Computed values

* Ta2Si (I4/mcm), Si-site Ir (IrSi), substitution level 1/8: HSE06 N(E) within ~0.4 eV of E_F 0.420 states/eV per atom
* NbTiHf3N5 (R3m), neutral vacant Hf site (VHf) (site 1 of 3), supercell size: 40 atoms: PBEsol N(E) within ~0.4 eV of E_F 0.317 states/eV per atom
* NbBaP2O8 (P-3m1): HSE06 N(E) within ~0.4 eV of E_F 0.232 states/eV per atom
* Pd5Ba (P6/mmm), Pd-site Ag (AgPd) (6-fold site), substitution level 1/30: HSE06 N(E) within ~0.4 eV of E_F 0.609 states/eV per atom
* Al3Np (Pm-3m), Np-site Nb (NbNp), substitution level 1/8: TASK (remark: not the ground state) N(E) within ~0.4 eV of E_F 0.832 states/eV per atom, spin polarisation of the electronic states near the Fermi level 65.99 %, total magnetic moment per cell 29.7 μ_B, maximum atom-resolved spin moment 3.923 μ_B
* V4C2Si (Cmcm): PBEsol N(E) within ~0.4 eV of E_F 0.590 states/eV per atom
* SnAlV6 (Pm-3), neutral vacant Sn site (Va_Sn), supercell size: 32 atoms: PBEsol (remark: doubtful: the average over energy may be far from the value at the Fermi level itself, and can even change the other way) N(E) within ~0.4 eV of E_F 1.513 states/eV per atom
* MoRh2O6 (P42/mnm), neutral O interstitial (O_i), supercell size: 36 atoms: PBEsol N(E) within ~0.4 eV of E_F 0.361 states/eV per atom
* Cu6Mg6Ca (P6/mmm), neutral Ca on the Mg site (CaMg) (12-fold site), supercell size: 39 atoms: r2SCAN N(E) within ~0.4 eV of E_F 0.415 states/eV per atom
* AlAu3Pd (C2/m), neutral Au interstitial (Au_i), supercell size: 30 atoms: PBEsol N(E) within ~0.4 eV of E_F 0.304 states/eV per atom
* PdZr2Ge2 (P4/mbm), neutral Ge on the Pd site (GePd), supercell size: 30 atoms: PBEsol N(E) within ~0.4 eV of E_F 0.469 states/eV per atom
* Ni6In2C (P4/mmm), Cl substituting for C, 1 in 4: r2SCAN N(E) within ~0.4 eV of E_F 0.710 states/eV per atom
* Al2GaCuIr2Ti3 (Amm2): LDA N(E) within ~0.4 eV of E_F 0.521 states/eV per atom
* Au4Ti (I4/m): r2SCAN (remark: doubtful: the average over energy may be far from the value at the Fermi level itself, and can even change the other way) N(E) within ~0.4 eV of E_F 0.718 states/eV per atom
* Ni7Al (Fm-3m), Zn substituting for Al, 1 in 4: PBEsol N(E) within ~0.4 eV of E_F 1.285 states/eV per atom, spin polarisation of the electronic states near the Fermi level -38.59 %, total magnetic moment per cell 11.06 μ_B, maximum atom-resolved spin moment 0.467 μ_B
* In4Pt3 (R-3m), In-site Mg (MgIn) (7-fold site), substitution level 1/16: OFR2 N(E) within ~0.4 eV of E_F 0.407 states/eV per atom
* Sr2Pt3Al4Ge (P-4m2): rev-vdW-DF2 N(E) within ~0.4 eV of E_F 0.491 states/eV per atom
* NiCoFeB3 (Cm), Ni-site Cu (CuNi) (site 2 of 2), substitution level 1/6: PBEsol N(E) within ~0.4 eV of E_F 0.480 states/eV per atom, spin polarisation of the electronic states near the Fermi level -4.14 %, total magnetic moment per cell 3.35 μ_B, maximum atom-resolved spin moment 0.685 μ_B
* Ge2SSe (P3m1), Se-site Bi (BiSe), substitution level 1/9: vdW-DF-C09 N(E) within ~0.4 eV of E_F 0.140 states/eV per atom
* Pd3La2Ge5 (C2/c), neutral Ge on the Pd site (GePd) (5-fold site), supercell size: 40 atoms: HSE06 N(E) within ~0.4 eV of E_F 0.265 states/eV per atom
* Cu2CaSrO4 (I4/mmm): LDA N(E) within ~0.4 eV of E_F 0.203 states/eV per atom
* In2Mg5Sr (Immm), In-site Sn (SnIn), substitution level 1/6: optB86b-vdW N(E) within ~0.4 eV of E_F 0.383 states/eV per atom
* In3RhIrTi3 (P3), Rh-site Pt (PtRh), substitution level 1/6: r2SCAN N(E) within ~0.4 eV of E_F 0.548 states/eV per atom
* SnSi3C (R3m): LDA N(E) within ~0.4 eV of E_F 0.158 states/eV per atom